rock-salt CaO with 8 Zn for Ca in 16 formula units, one quasi-random cell, stress-free, space group P1, pseudocubic axes a ≤ b ≤ c by GGA-PBEsol (remark: not checked against measurements; includes local shifts around the defects) → mean polar displacement of Ca along a 0.017 Å, mean polar displacement of Ca along b 0.003 Å, mean polar displacement of Ca along c 0.006 Å, ionic polarization from formal charges 5.4 μC/cm²
orthorhombic molybdenum hemicarbide [Pbcn, No. 60], ζ-Fe$_2$N prototype, lattice axes ordered a < c < b, tensile loading along [010], transverse and shear stresses relaxed by r²SCAN → distance between the Mo-C neighbours that the load stretches most (at 0% tensile strain) 2.104 Å, distance between the Mo-C neighbours that the load stretches most (at 1% tensile strain) 2.110 Å, distance between the Mo-C neighbours that the load stretches most (at 2.5% tensile strain) 2.119 Å, distance between the Mo-C neighbours that the load stretches most (at 5% tensile strain) 2.137 Å, distance between the Mo-C neighbours that the load stretches most (at 7.5% tensile strain) 2.155 Å, distance between the Mo-C neighbours that the load stretches most (at 10% tensile strain) 2.176 Å
indium on the silicon site near the interface of a-SiO$_2$ on a-InGaZnO$_4$, 5.5 Å from interface 1 in a-SiO$_2$, coordinated by 4 O by HSE (remark: one site in one model; this method missed its lab check) → transition level above valence band of amorphous InGaZnO4 (0/-1) 0.93 eV, transition level below conduction band of amorphous InGaZnO4 (0/-1) 1.70 eV, transition level above valence band of amorphous SiO2 (0/-1) 1.67 eV, transition level below conduction band of amorphous SiO2 (0/-1) 5.80 eV
amorphous Al$_2$O$_3$ with a surface OH density of 7.2 nm⁻², surface Al atom (bonded to 5 O, and to N of the adsorbate; 1.9 Å below the adsorbate-free surface's top heavy atom) beside intact adsorbed EtNH2, adsorbate coverage of 0.90 per nm² by r2SCAN+rVV10 (remark: one small patch, and a learned potential made the glass; the surface is metastable, as it has a lower form) → shortest bond length Al-O 1.83 Å, longest bond length Al-O 2.11 Å, bond length Al-N (to the adsorbate) 2.03 Å